Q: What does RPBE-D3//r2SCAN+rVV10 give for adsorbed SiH2Cl2 on TMS-capped α-cristobalite SiO2(101), 2.4 O-TMS/nm² and 2.4 OH/nm² (adsorbed without dissociation, 0.61/nm²) (remark: not checked against measurements; distant slab atoms move, so it may depend on the cell's size; one of several forms of this termination)?
A: The adsorption energy (negative if bound) is -0.35 eV.